DFT results

anatase TiO2 (I41/amd), -1% isotropic strain within the (001) plane
functional: GGA-PBEsol
lowest zone-center optical phonon frequency (negative if imaginary): 155.4 cm⁻¹

half-Heusler IrMnSb (F-43m), +1.2% uniaxial strain along [001]
functional: revPBE
total magnetic moment per atom: 1.03 Bohr magnetons per atom
experiment: unstrained IrMnSb (C1_b half-Heusler, F-43m): saturation moment per atom = 1.27 μB

AlTlPAs (Pmm2), at the lattice parameters of InAlPAs
functional: GGA-PBEsol
lowest zone-center optical phonon frequency (negative if imaginary): 54.20 cm⁻¹

BiSbSe2Te, 2D slab, strained +0.75% along both in-plane axes
functional: GGA-PBEsol
calculated direct band gap: 1.115 eV

InGa6Sb7 (R3m)
functional: PET-MAD-S 1.6 (machine-learned potential)
lowest zone-center optical phonon frequency (negative if imaginary): 24.26 cm⁻¹

BiGeSbTe4 (I-4m2)
functional: PET-MAD-S 1.6 (machine-learned potential)
V/N: 32.9 Å3/atom

rock-salt VN (Fm-3m)
functional: PW91
electronic DOS in a window of about ±0.2 eV centered on the Fermi energy: 0.873 states/eV per atom
⟨v_F⟩: 4.252 10⁵ m/s

ordered WReS2.5Se1.5 (P3m1)
functional: RPBE
electronic DOS in a window of about ±0.4 eV centered on the Fermi energy: 0.375 states/eV per atom